DFT results

| compound | space group | system | theory | remark | result |
|---|---|---|---|---|---|
| Si(110), with one H on each top Si atom | - | etch step (*Si)(*SiH)2SiF + H2O(g) → (*Si)(*SiH)SiF(OH) + *SiH2 (H2O breaking the Si-Si chain bond), 1.25 nm² cell | HSE06-D3(BJ)//r2SCAN+rVV10 with a CCSD(T) cluster correction | not checked against measurements | initial-state adsorption energy Ead (negative for binding) -0.19 eV; energy of the product state with respect to the non-interacting reactants 0.03 eV |
| amorphous Al₂O₃ surface bearing 7.2 OH groups per nm² | - | reaction O-H* + Ru(EtCp)2 → O-Ru(EtCp)* + EtCpH (Ru(EtCp)2 = bis(ethylcyclopentadienyl)ruthenium) at a full inhibitor layer of (dimethylamino)trimethylsilane (bound by SiMe3(NMe2) + H* → SiC3H9* + C2H7N; 2.7 per nm²), simulation cell cross-section 1.11 nm² | optB88-vdW//r2SCAN+rVV10 | not checked against measurements; one patch of a glass that a learned potential made; the slab has a lower form | reaction energy between isolated reactants and isolated products 1.63 eV |
| amorphous Si3N4 with 4.3 NH2 and 4.3 NH per nm², carrying the product of Ru(dmbd)(CO)3 → Ru(dmbd)(CO)2* + CO | - | reaction Ru(dmbd)(CO)2* + H2 → RuH(CO)2(dmbd·H)*, lateral cell area 1.16 nm², under 10 Pa of gas | transition-state theory on optB88-vdW//r2SCAN+rVV10 | not checked against measurements; a higher saddle may lie on the way; its edge-sharing tetrahedra may be unusually reactive; one patch of a glass that a learned potential made; the product can fall back, so it assumes a further step that takes 1 s; the slab has a lower form | log10 of the site-normalised net rate (s⁻¹) at 150 °C, parallel reactions not considered -14.2; log10 of the site-normalised net rate (s⁻¹) at 250 °C, parallel reactions not considered -13.5; log10 of the site-normalised net rate (s⁻¹) at 350 °C, parallel reactions not considered -13.1; log10 of the site-normalised net rate (s⁻¹) at 450 °C, parallel reactions not considered -12.8 |
| a-Ga₂O₃ | - | O atom (bonded to 3 Ga; 2.96 Å from the defect) (the lower in shift of 2 such) at an O vacancy (charge 0; the missing O was bonded to 3 Ga; nearest metals Ga at 1.3 Å, Ga at 1.7 Å, Ga at 3.0 Å, Ga at 3.2 Å and Ga at 3.3 Å) | r²SCAN | not checked against measurements; a learned potential made the glass; includes a lasting rearrangement of the glass; with the core hole its sign may differ | O 1s binding energy shift in the initial-state approximation, relative to the O mean in the pristine film 0.27 eV; initial-state ΔBE(O 1s) vs. the same atom without the defect -0.15 eV |
| [CeCl(OH)(H₂O)₆]+ (solvent: water) | - | dodecahedral, doublet | ωB97M-V/SMD//B3LYP-D4 with no outer waters | - | ε_HOMO -8.611 eV; E_LUMO (possibly a diffuse state) 0.307 eV; gas-to-solution transfer energy (continuum solvent model) -398.5 kJ mol⁻¹; electric dipole moment μ (centre-of-mass origin) 4.77 D |
| V_O with 2 added H near the a-HfO₂/a-In₃GaZn₂O₈ interface | - | 2.9 Å deep in a-In₃GaZn₂O₈, measured from interface 1 | HSE06 | one site in one model; includes a wider rearrangement of the stack; a lower structure may be missing; the passivant doesn't stay bonded at the defect; not checked against measurements | ΔE_pass relative to H₂ molecules, EF at mid-gap of a-In₃GaZn₂O₈ (negative = exothermic) -2.32 eV |
| adsorbate-free Rh(111) | - | reaction SiH2Cl* → SiH2* + Cl* (further dissociation; following SiH2Cl2 → SiH2Cl* + Cl*; the grafted Si is bonded to three Rh of the surface), periodic surface cell, 0.99 nm² | r2SCAN+rVV10 | r2SCAN+rVV10's magnetism here may be an artefact | ZPVE correction to the barrier height, referenced to the path's starting point -0.02 eV; ZPE(final state) − ZPE(initial state) -0.02 eV |
| amorphous Al3O3N | - | one He atom, at one cell's bottleneck, in a ring of 4 Al, 1 N and 3 O atoms, centred 0.97 Å from the nearest atom of the undisturbed glass, closest contact He to O 1.87 Å, at the transition state | r2SCAN+rVV10 | a learned potential made the glass; bonds of the glass change | highest harmonic frequency of the guest (host atoms fixed) 1020 cm⁻¹; 2nd highest harmonic vibrational wavenumber of the guest in the rigid glass 280 cm⁻¹ |
| clean (110) surface of molybdenum | - | surface Mo atom (bonded to 10 Mo, and to 3 C of the adsorbate; 0.1 Å above the adsorbate-free surface's top heavy atom) beside intact adsorbed thiophene, coverage 0.89 × 10¹⁴ cm⁻² | r2SCAN on r2SCAN+rVV10 geometries | at best metastable, as a reacted form is lower | Mo Bader charge (ground state) 0.33 e; Bader atomic charge q(Mo) in the core-hole final state, hole charge counted -0.14 e |
| interstitial H in amorphous In-Si oxide (In:Si = 5:1) | - | charge -1, with H bonded to In at 1.70 Å, and 2.22 Å from the nearest O | r²SCAN | a learned potential made the glass; this method's wavenumbers just missed their lab check | harmonic ν_max of H 1856 cm⁻¹; net charge on H by Bader partitioning -0.33 e |
| F on O's site in amorphous In-Ga-Zn oxide (In:Ga:Zn = 1:1:2) | - | mean over sites, Fermi level at the conduction band minimum, against ½F2 and ½O2 | HISS | a learned potential made the glass; not checked against measurements; some of its traps are shallow in r2SCAN, and may ionise in a larger cell | defect formation energy E^f[X^q] for q = -1 0.37 eV |
| dissociative splitting of I2(ads) to 2 I(ads) over Si-terminated TaSi₂ (10-12) | - | - | harmonic transition-state theory on optB88-vdW//rev-vdW-DF2 | the same calculation in rev-vdW-DF2 missed its lab check on barriers; the saddle is mainly another motion than the bond's breaking | log10(k1/s⁻¹), forward step, T = 200 °C 11.8; log10(k1/s⁻¹), forward step, T = 300 °C 11.8; log10(k1/s⁻¹), forward step, T = 400 °C 11.9; log10 γ at 300 °C, γ = reaction probability per gas-surface collision 0.0 |
| CH₃C(CH₂)NCHCNC* decomposition to CH₃C(CH₂)NCHC* + CN* on an Ni-terminated δ-Ni₂Si(100) slab with axes labelled so that b < a < c | - | - | harmonic transition-state theory on rev-vdW-DF2 | this method missed its lab check on barriers; the surface itself rearranges | log10 of the reverse rate constant in s⁻¹ at 300 °C, per site at unit coverages 1.9 |
| LaB₆ | Pm-3m, No. 221 | r2SCAN lattice parameters and atomic positions | LAK | - | specific Sharvin conductance, (001) plane 0.480 ×10¹⁵ S/m²; specific Sharvin conductance, (110) plane 0.448 ×10¹⁵ S/m²; specific Sharvin conductance, (111) plane 0.456 ×10¹⁵ S/m² |
| α-cristobalite SiO2(101) with 4.9 single silanols per nm² | - | reaction O-Hf(C5H5)(NMe2)2* → O-Hf(C5H5)(NMeCH2)* + HNMe2 (hydrogen transfer between ligands; following O-H* + HfCp(NMe2)3 → O-Hf(C5H5)(NMe2)2* + HNMe2; the grafted Hf is bonded to one O of the surface), 1.63 nm² cell | transition-state theory on HSE06-D3(BJ)//r2SCAN+rVV10 | not checked against measurements | log10[k(100 °C)/s⁻¹] -6.2; log10[k(200 °C)/s⁻¹] -2.1; log10[k(300 °C)/s⁻¹] 0.5; log10[k(400 °C)/s⁻¹] 2.3 |
| amorphous phase of In-Ga-Zn-O with 3:1:2 cation stoichiometry | - | O atom (bonded to 3 In and 1 Zn at 1.94 to 2.33 Å), undefected host, quenched structure no. 7 | HSE06 on r2SCAN geometries | such values missed their lab check; a learned potential made the glass | nuclear quadrupole coupling constant C_Q of ¹⁷O -3.52 MHz |
| elementary step HCO* → CH* + O* at the Al/Sc-terminated (111) surface of Al₃Sc | - | - | harmonic transition-state theory on RPBE//rev-vdW-DF2 | - | log10(k1/s⁻¹), forward step, T = 200 °C 10.4; log10(k1/s⁻¹), forward step, T = 300 °C 10.9; log10(k1/s⁻¹), forward step, T = 400 °C 11.3; log10 of the reverse rate constant in s⁻¹ at 300 °C, per site at unit coverages -4.5 |
| HfO₂(001) (monoclinic, clean surface) | - | surface O atom (bonded to 2 Hf, and to Mo of the adsorbate; level with the adsorbate-free surface's top heavy atom) beside intact adsorbed MoO2Cl2, coverage 0.95 × 10¹⁴ cm⁻² | HSE06 ΔSCF on r2SCAN+rVV10 geometries | its lab check passed, but had no case like this; the surface is metastable, as it has a lower form; partly dissociated, with a bond stretched by over 18%; at best metastable, as a reacted form is lower; a bond of the surface opens | O 1s core ionization energy (relative to the vacuum level of the surface with no adsorbate, calibrated using one experimental peak) 535.40 eV; oxygen 1s core-electron binding energy shift (ΔCEBE) from the same level in the substrate -0.65 eV |
| gaseous EtPO3H2 | - | name: ethylphosphonic acid | CCSD(T)//ωB97X-D3(BJ) | not checked against measurements | adiabatic IP 10.19 eV |
| SiClCH₃ on Si-terminated tetragonal WSi₂(112) | - | - | rev-vdW-DF2 | - | adsorbate net charge from Bader charge analysis 0.09 e; work function change upon adsorption at one adsorbate per 1.24 nm² 0.01 eV; harmonic ν_max of the adsorbate 3025 cm⁻¹ |
| near-interfacial V_O in an amorphous HfO₂/InGaZn₄O₇ bilayer, both layers amorphous | - | 2.7 Å deep in the a-InGaZn₄O₇ layer measured from interface 1, bonded to 1 Ga and 3 Zn | HSE06 | one site in one model | total spin magnetisation in charge state 0 0.00 Bohr magnetons; minimum Ga-Zn distance across the vacancy (q = 0) 2.53 Å |
| amorphous GaZnO_x (Ga/Zn = 1/1) | - | O atom (bonded to 2 Ga and 1 Zn; 3.29 Å from the defect) at an O vacancy (charge +2; the missing O was bonded to 2 Ga and 1 Zn; nearest metals Zn at 2.7 Å, Ga at 2.7 Å, Ga at 3.1 Å, Zn at 3.7 Å and Ga at 3.8 Å) | r²SCAN | such values missed their lab check; a learned potential made the glass | nuclear quadrupole coupling constant C_Q of ¹⁷O 6.37 MHz; asymmetry parameter of the nuclear quadrupole interaction 0.23 |
| 4H-SiC | P6₃mc, No. 186 | hydrogen at an interstitial site paired with chlorine incorporated on the carbon sublattice, 4H polytype, charge +1, spin 1/2, on the quasi-cubic site of C, about C1 symmetry, nucleus: Cl with 4 Si at 2.21 to 2.51 Å, part of the defect, 2.51 Å from the atom with the most spin | r2SCAN on HSE06 geometries | the isotropic part lacks core polarization; in a test radical the isotropic part was over 25% off the all-electron value | ³⁵Cl isotropic hyperfine coupling constant 72.7 MHz; axial part b of the chlorine-35 hyperfine interaction (where A∥ = a + 2b) 1.92 MHz |
| reaction PdBr₂(g) + e⁻ → PdBr⁺(g) + Br⁻(g) + e⁻ | - | - | CCSD(T)//ωB97X-D3(BJ) | not checked against measurements | thermochemical threshold at 0 K 7.95 eV |
| C | Fd-3m, No. 227 | substitutional magnesium paired with substitutional arsenic, lowest-energy structure taken separately for each charge | DD-r2SCAN | - | donor level (+1/0) above Ev 2.49 eV; pressure coefficient of the (+1/0) charge transition level with respect to the valence band edge 9 meV/GPa; pressure dependence of the (+1/0) level depth below EC, d(EC − ET)/dP -4 meV/GPa |
| (111)-oriented SrTiO₃/CaTiO₃ perovskite superlattice | - | stress-free P-1 phase, 2/2 cation-plane repeat, pseudocubic a ≤ b ≤ c, monodomain, clamped (constant strain) at 0 K | LDA | the same calculation in r2SCAN+rVV10 missed its lab check; functionals disagree on whether it's polar; omits the quantum motion that keeps real SrTiO3 non-polar | out-of-plane εr between E = ±1 MV/cm 207; polarization change ΔP⊥ under 1 MV/cm applied normal to the layers 18.20 μC/cm2; Wst (1 MV/cm, E ⊥ layers) 7.45 J/cm³ |
| overlayer of CH₃O on Si-terminated TiSi(210) (b < c < a setting) | - | cell cross-section 0.97 nm^2 | rev-vdW-DF2 | the surface itself rearranges; at best metastable in rev-vdW-DF2 | WF at 12.3 per nm² 2.17 eV; average Bader charge per adsorbate at a coverage of 12.3 nm⁻² -0.81 e |
| the reaction Co(iPr-amd)2* → Co(iPr-amd)* + iPr-amd* on Si-terminated CoSi2(111) | - | iPr-amd: N,N'-diisopropylacetamidinate | optB88-vdW//rev-vdW-DF2 | the same calculation in rev-vdW-DF2 missed its lab check; the barrier may be far too high, as the path may not begin at the reactant's lowest pose; DFT didn't follow the whole path | activation energy (Ea) relative to the adsorbed reactant state 1.03 eV; ETS − E(gas-phase reactant) -1.82 eV |
| H-passivated Si(001)-2×1, except at the reaction site, with a single subsurface As atom just below that site | - | reaction Cl* + H* → HCl(g) (recombinative desorption) at neighbouring atoms of two dimers in one row (Si-Cl and Si-H), periodic surface cell, 2.36 nm² | RPBE//r2SCAN+rVV10 | not checked against measurements | reaction energy with products at infinite separation 1.66 eV; energy change of reaction up to the adsorbed products 1.69 eV; desorption energy of the gaseous product -0.02 eV |
| interstitial H in amorphous Ga-Zn-O with an Ga/Zn atomic ratio of 2/1 | - | structure 2, 168 atoms per cell | HSE06 (relaxed in HSE06) | a learned potential made the glass; the activation energy is too high, to judge by measurements | macroscopic migration barrier, highest saddle on the easiest long-range path minus deepest-site energy, q = +1 1.19 eV |
| Σ33 (225)[1-10] symmetric tilt grain boundary in bcc Ta | - | - | LAK + Landauer transport | the same calculation in r2SCAN missed its lab check; may depend on the cell's size | areal resistance 0.755 fΩ m²; average reflection probability R 55.5 %; Landauer conductance per unit area 0.7354 ×10¹⁵ S/m² |
| clean RuAl(110) | - | surface Al atom (bonded to 6 Ru and 4 Al, and to Cl and Si of the adsorbate; level with the adsorbate-free surface's top heavy atom) beside reacted SiCl2 (split into ClSi (on Al and Ru) and Cl (on Al and Ru)), coverage 1.00 × 10¹⁴ cm⁻² | r2SCAN ΔSCF on r2SCAN+rVV10 geometries | its lab check passed, but had no case like this; its calibration, in a metal, may not carry over; other products may be lower | Al 2p3/2 binding energy (referenced to the Fermi level, calibrated to one measured line) 72.61 eV |